## RbFeO$_{3}$ (Pnma, #62)
r²SCAN results
B$_{0}$: 26 GPa

## B11 TiAu (P4/nmm, #129)
r²SCAN results
B$_{0}$: 156 GPa

## Cs$_{3}$NaPt$_{2}$Te$_{6}$ (C2/m, #12)
r2SCAN+rVV10 results
B$_{0}$: 33 GPa

## ZnAl$_{2}$SnAs$_{4}$ (I$\bar{4}$, #82)
r2SCAN+rVV10 results
B$_{0}$: 71 GPa

## GeF$_{2}$ (P2$_{1}$2$_{1}$2$_{1}$, #19)
r²SCAN results
B$_{0}$: 13 GPa

## MgZnO2 (Pna21)
r²SCAN results
B$_{0}$: 137 GPa

## VMoC (Pna2$_{1}$, #33)
PBEsol results
B$_{0}$: 291 GPa

## Mg$_{7}$MnGa$_{8}$Al$_{8}$O$_{32}$ (C2, #5)
r²SCAN results
B$_{0}$: 205 GPa